Computed values

F-43m AlAs(100) on C2/m BiSe2(100) / r2SCAN+rVV10 with HSE06 band edges / valence band discontinuity ΔE<sub>v</sub> (positive if higher in AlAs) -0.66 eV / conduction band discontinuity ΔE<sub>c</sub> (positive if higher in AlAs) 0.62 eV
ZrMnRh<sub>4</sub>Zn<sub>2</sub> (space group P4/mmm) / r2SCAN + spin-orbit coupling / m<sub>orb</sub>(Mn) for M ∥ b 0.024 μ_B / μ<sub>orb</sub> of Mn (spins ∥ a) 0.025 μ_B
Eu2Ir2O7 (space group Fd-3m) / r²SCAN / Ir-site V<sub>zz</sub> -16.3 ×10²¹ V/m² / EFG asymmetry (Ir) 0.00 / magnitude of e²qQ/h at the Ir site 321 MHz / frequency of the uppermost Ir NQR line 161 MHz
PbOs<sub>2</sub>O<sub>2</sub>Cl<sub>6</sub> (space group Immm) / r2SCAN+rVV10 shifted to the HSE06 gap / refractive index at a wavelength of 589 nm 3.89
K<sub>2</sub>AuO<sub>2</sub> (space group I4/mmm) / r2SCAN shifted to the HSE06 gap / optical absorption coefficient for vertical transitions at a wavelength of 589 nm 5.9 per μm
TaPtTe<sub>5</sub> (space group Cmcm), p-type carriers / r2SCAN + spin-orbit coupling (remark: The undoped crystal's own electrons and holes change the coefficient by 10 μV/K or more up to 10²¹ per cm³ at 300 K, up to 10²¹ at 600 K and up to 10²¹ at 900 K, and the second set's often at heavier doping and lower temperature too. Those values hang on the overlap, and on giving electrons and holes the same relaxation time. r2SCAN can close a real gap) / thermoelectric power (TEP) at 300 K with doping of 1e+18 per cubic centimetre 3 uV/K / thermoelectric power (TEP) at 300 K with doping of 1e+19 per cubic centimetre 3 uV/K / thermoelectric power (TEP) at 300 K with doping of 1e+20 per cubic centimetre 3 uV/K / thermoelectric power (TEP) at 300 K with doping of 1e+21 per cubic centimetre 0 uV/K
La4Zn2In (space group R-3m) / r²SCAN / Zn-site V<sub>zz</sub> -0.98 ×10²¹ V/m² / EFG asymmetry (Zn) 0.00 / magnitude of e²qQ/h at the Zn site 2.88 MHz / frequency of the uppermost Zn NQR line 0.863 MHz / In-site V<sub>zz</sub> -4.03 ×10²¹ V/m² / EFG asymmetry (In) 0.00
Ruddlesden-Popper distrontium stannate (space group I4/mmm), N<sub>O</sub> center, Wyckoff position 4c at (0, 0.5, 0), growth conditions giving the defect its lowest formation energy / r2SCAN with HSE06 band edges / energy of formation for net charge +2 with the electron chemical potential at the VBM -0.10 eV
NiAu<sub>3</sub>As<sub>8</sub> (space group R-3), 197Au Mössbauer resonance / r²SCAN / quadrupolar splitting for Au -0.23 mm/s / Au-site V<sub>zz</sub> -2.16 ×10²¹ V/m² / EFG asymmetry (Au) 0.35
NbCoRh (space group Ima2) / r2SCAN + spin-orbit coupling / magnetocrystalline anisotropy constant 0.21 MJ/m³ / magnetic anisotropy energy (MAE) 0.054 meV per magnetic atom
Ca<sub>2</sub>AuIn<sub>3</sub> (space group Pmm2) / r²SCAN / Au-site V<sub>zz</sub> 38.7 ×10²¹ V/m² / EFG asymmetry (Au) 0.09 / magnitude of e²qQ/h at the Au site 511 MHz / frequency of the uppermost Au NQR line 256 MHz
NbAs (001) deposited on SrMg<sub>2</sub>Bi<sub>2</sub> (0001) / r2SCAN+rVV10 (remark: this method failed a lab check: work of separation) / work of separation per unit area 0.61 J/m2
WRh<sub>2</sub>Pt<sub>2</sub> (space group C2/m) / r²SCAN / EFG asymmetry (W) 0.06 / Pt-site V<sub>zz</sub> -3.95 ×10²¹ V/m² / EFG asymmetry (Pt) 0.10
Ti2Co2Ir2ZnIn (space group P-4m2) / r2SCAN + spin-orbit coupling / magnetocrystalline anisotropy constant -6.11 MJ/m³ / magnetic anisotropy energy (MAE) -2.2 meV per magnetic atom
NaSeBr<sub>4</sub> (space group P-1) / r2SCAN+rVV10 shifted to the HSE06 gap / optical absorption coefficient for vertical transitions at a wavelength of 589 nm 8.8 per μm
Hf<sub>6</sub>MnSb<sub>2</sub> (space group P-62m) / r2SCAN + spin-orbit coupling / orbital moment μ<sub>L</sub> of Mn for spins parallel to the c axis -0.044 μ_B
Sm7Rh3 (space group P63mc) / r²SCAN / formation energy relative to the convex hull 3 meV atom⁻¹
calcium metavanadate (space group C2/m), at the r²SCAN equilibrium geometry / G0W0 and the Bethe-Salpeter equation, for the lowest exciton, which may be dark or indirect (remark: estimated for the indirect exciton, with the direct one at 2.99 eV) / calculated opt. band gap 2.90 eV
SrMo<sub>3</sub>(BO<sub>3</sub>)<sub>4</sub> (space group P1) / r2SCAN+U / one-dimensional r.m.s. amplitude of vibration of strontium atoms at 0 K 0.041 Å / one-dimensional r.m.s. amplitude of vibration of molybdenum atoms at 0 K 0.032 Å / one-dimensional r.m.s. amplitude of vibration of boron atoms at 0 K 0.052 Å / one-dimensional r.m.s. amplitude of vibration of oxygen atoms at 0 K 0.057 Å
B20 rhenium monosilicide / r²SCAN / ħω of the lowest plasmon 23.60 eV
V<sub>2</sub>WTe<sub>6</sub> (space group C2/m) / r2SCAN + spin-orbit coupling / magnetocrystalline anisotropy constant 0.46 MJ/m³ / magnetic anisotropy energy (MAE) 0.34 meV per magnetic atom
Mg<sub>8</sub>IrCu<sub>2</sub> (space group C2/m), 193Ir Mössbauer resonance / r²SCAN / quadrupolar splitting for Ir -0.86 mm/s / Ir-site V<sub>zz</sub> -5.37 ×10²¹ V/m² / EFG asymmetry (Ir) 0.50
Na4CdU3N8 (space group R-3m), Na on Cd's site, in equilibrium with the phases into which the crystal would decompose / r2SCAN with HSE06 band edges / energy of formation for net charge 0 with the electron chemical potential at the VBM 0.56 eV
CrVMoO<sub>7</sub> (space group P-1), T = 600 K / r2SCAN+U / frequency below which phonons contribute 50% of κ<sub>L</sub> in 100 nm grains 95 cm^-1